Calculated properties

Task: estimate the ωB97M-V/SMD//B3LYP-D4 result for the first intermediate in the aqueous cleavage of the Si-N bond of SiF3-NHSiH3 (a cluster model of silicon nitride) by F⁻ with NH4⁺ (3 further explicit waters, etchant at 1 mol/L, its parts already together, associative path; at this point: adduct).
Answer: WBI(Si–N_leaving) 0.76, charge of the central Si in Knizia's intrinsic atomic orbital scheme 2.00 e and IAO partial charge of the leaving nitrogen atom -1.19 e

Task: estimate the ωB97M-V/SMD//B3LYP-D4 result for the second intermediate in the aqueous cleavage of the Si-N bond of Si(OH)3-N(SiH3)2 (a cluster model of silicon nitride) by F⁻ with NH4⁺ (3 further explicit waters, etchant at 1 mol/L, its parts already together, associative path; at this point: adduct).
Answer: WBI(Si–N_leaving) 0.39, charge of the central Si in Knizia's intrinsic atomic orbital scheme 1.89 e, IAO partial charge of the leaving nitrogen atom -1.11 e and Si-F Wiberg bond order (new bond) 0.52

Task: estimate the ωB97M-V/SMD//B3LYP-D4 result for the fifth transition state in the aqueous cleavage of the Si-N bond of Si(NH2)3-NHSi(OH)3 (a cluster model of silicon nitride) by water (3 further explicit waters, in pure water, associative path; at this point: Si-N breaks).
Answer: WBI(Si–N_leaving) 0.12, charge of the central Si in Knizia's intrinsic atomic orbital scheme 1.76 e and IAO partial charge of the leaving nitrogen atom -1.03 e

Q: What does ωB97M-V/SMD//B3LYP-D4 give for the first intermediate in the aqueous cleavage of the Si-N bond of Si(OH)3-NH2 (a cluster model of silicon nitride) by acid hydrolysis with H3O⁺ (3 further explicit waters, etchant at 1 mol/L, associative path; at this point: adduct)?
A: The WBI(Si–N_leaving) is 0.46, the charge of the central Si in Knizia's intrinsic atomic orbital scheme is 1.88 e and the IAO partial charge of the leaving nitrogen atom is -0.77 e.

Q: What does ωB97M-V/SMD//B3LYP-D4 give for the first transition state in the aqueous cleavage of the Si-N bond of Si(NH2)3-N(SiH3)2 (a cluster model of silicon nitride) by two HF (3 further explicit waters, etchant at 1 mol/L, its parts already together, associative path; at this point: Si-F forms)?
A: The WBI(Si–N_leaving) is 0.76, the charge of the central Si in Knizia's intrinsic atomic orbital scheme is 1.73 e, the IAO partial charge of the leaving nitrogen atom is -1.32 e and the Wiberg bond index (WBI) for the incipient Si–F bond is 0.11.

Task: estimate the ωB97M-V/SMD//B3LYP-D4 result for the first transition state in the aqueous cleavage of the Si-N bond of Si(OSiH3)2(NH2)-NHSiH3 (a cluster model of silicon oxynitride) by HF2⁻ (3 further explicit waters, etchant at 1 mol/L, associative path; at this point: Si-F forms).
Answer: WBI(Si–N_leaving) 0.83, charge of the central Si in Knizia's intrinsic atomic orbital scheme 1.86 e, IAO partial charge of the leaving nitrogen atom -1.19 e and Wiberg bond index (WBI) for the incipient Si–F bond 0.09

Task: estimate the ωB97M-V/SMD//B3LYP-D4 result for the third intermediate in the aqueous cleavage of the Si-N bond of Si(NH2)3-NHSiH3 (a cluster model of silicon nitride) by water (helped by H2SO4) (3 further explicit waters, etchant at 1 mol/L, its parts already together, associative path; at this point: adduct).
Answer: WBI(Si–N_leaving) 0.84, charge of the central Si in Knizia's intrinsic atomic orbital scheme 1.76 e, IAO partial charge of the leaving nitrogen atom -1.17 e and Si-O Wiberg bond order (new bond) 0.78

Q: What does ωB97M-V/SMD//B3LYP-D4 give for the fifth transition state in the aqueous cleavage of the Si-N bond of Si(OH)3-N(SiH3)2 (a cluster model of silicon nitride) by HF with H3PO4 (3 further explicit waters, etchant at 1 mol/L, its parts already together, associative path; at this point: Si-N breaks)?
A: The WBI(Si–N_leaving) is 0.22, the charge of the central Si in Knizia's intrinsic atomic orbital scheme is 1.94 e and the IAO partial charge of the leaving nitrogen atom is -1.14 e.

Task: estimate the ωB97M-V/SMD//B3LYP-D4 result for the fourth intermediate in the aqueous cleavage of the Si-N bond of Si(NH2)2F-NHSiH3 (a cluster model of silicon nitride) by HF with H3O⁺ (3 further explicit waters, etchant at 1 mol/L, its parts already together, associative path; at this point: adduct).
Answer: WBI(Si–N_leaving) 0.47, charge of the central Si in Knizia's intrinsic atomic orbital scheme 1.86 e, IAO partial charge of the leaving nitrogen atom -0.93 e and Si-O Wiberg bond order (new bond) 0.60

Task: estimate the ωB97M-V/SMD//B3LYP-D4 result for the second transition state in the aqueous cleavage of the Si-N bond of SiF3-NH2 (a cluster model of silicon nitride) by F⁻ (3 further explicit waters, etchant at 1 mol/L, associative path; at this point: Si-O forms).
Answer: WBI(Si–N_leaving) 0.70, charge of the central Si in Knizia's intrinsic atomic orbital scheme 1.99 e, IAO partial charge of the leaving nitrogen atom -1.01 e and Wiberg bond index (WBI) for the incipient Si–O bond 0.10

Task: estimate the ωB97M-V/SMD//B3LYP-D4 result for the first transition state in the aqueous cleavage of the Si-N bond of Si(NH2)3-N(SiH3)2 (a cluster model of silicon nitride) by NH2OH (by its O) (3 further explicit waters, etchant at 1 mol/L, associative path; at this point: Si-O forms).
Answer: WBI(Si–N_leaving) 0.73, charge of the central Si in Knizia's intrinsic atomic orbital scheme 1.73 e, IAO partial charge of the leaving nitrogen atom -1.32 e and Wiberg bond index (WBI) for the incipient Si–O bond 0.11

Q: What does ωB97M-V/SMD//B3LYP-D4 give for TS3 (Si–N bond cleavage by HF, Si nitride model cluster Si(NH2)2F-NHSiH3, aqueous phase) (3 further explicit waters, etchant at 1 mol/L, associative path; at this point: 3 H transfers)?
A: The WBI(Si–N_leaving) is 0.67, the charge of the central Si in Knizia's intrinsic atomic orbital scheme is 1.84 e and the IAO partial charge of the leaving nitrogen atom is -1.20 e.